DFT results

DFT-r2SCAN gives LaGdUO6 (space group P-3m1) an energy of formation of -3.66 eV/atom.
DFT-r2SCAN gives hexagonal LiRh3Ga2 (space group P-6m2) a computed band gap of 0.00 eV.
r2SCAN with spin-orbit coupling, by independent particles and with the shift to HSE06's gap, at long wavelengths predicts that monoclinic LaTa3W2MoS12 (space group P2_1/m) (gap: HSE06, wavelength: 343, thickness: 500) has a long-wave refractive index by independent particles with spin-orbit coupling of 3.16 and a long-wave birefringence by independent particles with spin-orbit coupling of 0.622.
DFT-r2SCAN gives tetragonal Ir2AlSi (space group P4/mmm) a net moment of 0.00 μB/atom.
DFT-r2SCAN predicts that the rhombohedral Zn3IO6 (21-31) surface (space group R3) (remark: perhaps lowered by a distortion) has a surface energy of 0.68 J/m2.
r2SCAN+rVV10 predicts that the orthorhombic ordered SnTe0.5Se0.5 (1 1 2) surface (space group Pmc2_1) has a surface energy of 0.39 J/m2.
band alignment in G0W0 (on r2SCAN's bands) gives the rhombohedral BiGaO3 (0001) surface (space group R-3) an ionisation energy by G0W0 at the most stable face of 5.58 eV and an electron affinity by G0W0 of 1.13 eV.
r2SCAN, of the electrons alone, at long wavelengths gives orthorhombic CaMgS2 (space group Pmmn) a refractive index of 2.189 and a birefringence of 0.012.
DFT-r2SCAN predicts that the (100) surface of TlGa2N3 (space group Cmc21) has a surface energy of 1.45 J/m2.
r2SCAN+D4 predicts that monoclinic Ti2NbCl3 (space group C2/m) has a net moment of 0.00 μB/atom.
DFT-HSE06 predicts that tetragonal ordered Ge0.125Si0.875 (space group I-42m) has a computed least direct gap of 1.24 eV and a computed band gap with spin-orbit coupling of 1.03 eV.
DFT-r2SCAN predicts that cubic Y3ScGa4O12 (space group Ia-3) has a volume of 11.9 Å³/atom.
DD-r2SCANH with spin-orbit coupling predicts that K2BiTeS (space group P-1) has a computed band gap of 2.29 eV.
DFT-HSE06 gives Nb3MoTe6OF23 (space group P1) a computed band gap of 2.51 eV.
DFT-r2SCAN predicts that InTi5O4Te2 (space group P4/mmm) has a volume of 17.0 Å³/atom.
DFT-r2SCAN predicts that the tetragonal ZrAl2Sn (1 1 0) surface (space group I4/mmm) has a work function of 4.16 eV.
DFT-r2SCAN predicts that orthorhombic Pt4InGe3 (space group Cmc2_1) has an energy of formation of -0.51 eV/atom.
DFT-r2SCAN predicts that cubic Mg3In2Si3O12 (space group Ia-3d) has an energy of formation of -2.66 eV/atom.
DFT-r2SCAN predicts that LuYBi2 (space group R-3m) has an energy of formation of -1.03 eV/atom.
r2SCAN+U gives an interstitial hydrogen atom in rhombohedral Al3CrO6 (space group R3) a binding energy of one added H atom of -2.43 eV, a volume that one added H atom takes up of 1.1 Å³ and a change of the cell's net moment with one H atom added of 1 μB.
DFT-r2SCAN gives triclinic Ca4AlSi3 (space group P-1) a mean energy of a set of vacancies of 1.61 eV.
r2SCAN+rVV10 gives ThCo (space group Cmcm) a density of 12.02 g/cm³, an energy above competing phases of -56 meV/atom, a cohesive energy of 5.84 eV/atom and a states at Fermi level of 0.63 per eV per atom.
DFT-r2SCAN predicts that the orthorhombic Al5Ge (1 0 1) surface (space group Cmmm) has a surface energy of 0.86 J/m2.
DFT-HSE06 gives monoclinic Ca3HfSnO7 (space group Cc) a computed least direct gap of 5.10 eV and a computed band gap with spin-orbit coupling of 5.05 eV.